Calculated properties

Calculations on intermetallic Rh7Ir3 (space group C2/m) with DFT-r2SCAN yield a CIE L* of 92, a CIELAB a* of -1, a color parameter b* of 2 and a CIELAB chroma C* of 3.